W4Ta3 intermetallic in I4mm, tetragonal by MACE-MPA-0 (machine-learned potential) -> elastic stiffness c11 322.5 GPa, elastic stiffness c12 202.8 GPa, elastic stiffness c13 159.2 GPa, elastic stiffness c33 376.6 GPa, elastic stiffness c44 24.95 GPa
ZrTiGe2Si2 in P2, +0.5% biaxial strain in the (001) plane by MACE-MPA-0 (machine-learned potential) -> volume 16 Å³/atom
ordered Cd0.5Hg0.5ClBr in P21/m, monoclinic by PET-OMat-S+D3(BJ) (machine-learned potential) -> lowest Γ-point phonon frequency excluding acoustic modes (imaginary reported as negative) 13.81 1/cm
GeSiO4 in C2 by HSE -> computed band-gap energy 6.2 eV